* substitutional In on Si site 1 (1 Ge and 3 Si neighbors) in layer 4 of the a-Ti0.50(Si,Ge)0.50/Si0.5Ge0.5 interface (sample 3): r2SCAN (VASP, relaxed, spin orbit: False) segregation energy from the bulk 0.0268 eV, shift of the electron barrier 0.526 eV, volume added by the dopant 4.69 Å³
* S hopping along O-Si⁴⁺-O at a Si(001)/SiO2 interface, model B (around 21: Si-O-Si 150° and 141°) at +5.0% strain: r2SCAN (CP2K, on a learned potential's structure) energy change in the hop -0.579 eV, migration barrier 1.13 eV